First-principles data

Q: What does r²SCAN+rVV10 give for a ferroelectric Pca2_1 Hf0.5Zr0.5O2(001) film sandwiched between Ti-terminated TiN(111) electrodes under short-circuit conditions (N = 8 cation planes, ordered alloy, strained rock-salt TiN fitted to the film, atomically sharp single-domain model, polarization referenced to cubic fluorite, Ta replacing the electrode metal in the plane touching the top interface, polarization directed away from the top interface) (remark: not checked against measurements; the film became distorted at an interface)?
A: The electric field in the film perpendicular to the interfaces (positive in the polarisation direction) is -3.4 MV/cm.

Q: What does PBEsol on r²SCAN+rVV10 geometries give for a short-circuited Mo(110)/Hf0.5Zr0.5O2(001)/Mo(110) capacitor with a polar Pca2_1 film (8 cation layers thick, ordered cation sublattice, bcc Mo matched to the film's in-plane cell, single-domain model with abrupt interfaces, polarization taken relative to cubic fluorite, Ru-substituted first electrode plane at the top interface, polarization pointing toward that interface) (remark: not checked against measurements; an electrode reconstructed)?
A: The electric field in the film perpendicular to the interfaces (positive in the polarisation direction) is 4.8 MV/cm.